| Crystal | Symmetry | Case | Method | Remark | Result | experimental value |
|---|---|---|---|---|---|---|
| orthorhombic Cd<sub>3</sub>Se<sub>2</sub>Te<sub>2</sub>Zn | Fmm2, orthorhombic | ordering with P1 symmetry, 67% of pairs unlike | HSE06 hybrid DFT | doubtful: it includes the strain energy of another functional's geometry | energy relative to the C2 order 7.482 meV/atom | - |
| Ga2AlB2P5 | R3m | - | r2SCAN meta-GGA | - | volume 16.8 Å³/atom | - |
| hexagonal barium sulphide | P6<sub>3</sub>/mmc, hexagonal | - | BEEF-vdW | - | calculated band gap 2.11 eV | BaS (phase not stated): band gap 3.81 eV (2 K, indirect, X-Γ) |
| monoclinic CN<sub>5</sub>Zr<sub>6</sub> | C2/m, monoclinic | -1% strain applied along the [010] axis | r2SCAN meta-GGA | - | density of states within about 0.4 eV of the Fermi level 0.274 states/eV per atom; energy relative to the unstrained cell 1.589 meV/atom; uniaxial stress, positive in tension -4.028 GPa | - |
| rhombohedral CoMnO<sub>6</sub>Y<sub>2</sub> | R-3, rhombohedral | - | PET-OMat-S (machine-learned potential) | - | lowest optical phonon at the zone centre (negative if imaginary) -68.56 cm⁻¹ | - |
| monoclinic Nb<sub>2</sub>O<sub>6</sub>Sc | P2<sub>1</sub>, monoclinic | -1% strain applied along the [100] axis | PET-OMat-S (machine-learned potential) | - | energy relative to the unstrained cell 0.513 meV/atom; uniaxial stress, positive in tension -1.338 GPa | - |
| orthorhombic CuMoO<sub>4</sub> | Cmmm, orthorhombic | - | HSE06 hybrid DFT | - | bulk modulus 91 GPa | CuMoO4 (γ, P-1): bulk modulus 68 GPa (powder, third-order Birch-Murnaghan fit, B0' = 3.1, high-pressure XRD) |
| rhombohedral Al<sub>7</sub>P<sub>4</sub>Sb<sub>3</sub> | R3, rhombohedral | -3% (11-20) biaxial strain | DFT (PBEsol) | - | electron effective mass 0.31 m_e | - |
| orthorhombic CdO<sub>5</sub>Zn<sub>4</sub> | Immm, orthorhombic | +1.5% strain applied along the [010] axis | SevenNet-l3i5 (machine-learned potential) | - | volume 11.0 Å³/atom | - |
| Ge2H4O2SSe | Pc | at 2 GPa | HSE06+D3 | - | calculated smallest direct gap 3.805 eV; hole mass (harmonic mean over directions) 0.989 m_e | - |
| monoclinic Br<sub>2</sub>CaO<sub>6</sub> | C2/c, monoclinic | - | r2SCAN meta-GGA | - | volume 15.1 Å³/atom | - |
| monoclinic Al<sub>3</sub>In<sub>2</sub>N<sub>7</sub>Sc<sub>2</sub> | Cm, monoclinic | -1.6% strain applied along the [010] axis | r2SCAN meta-GGA | - | longest distance from Sc to its first shell of neighbours 2.333 Å; mean transverse strain 0.530 % | - |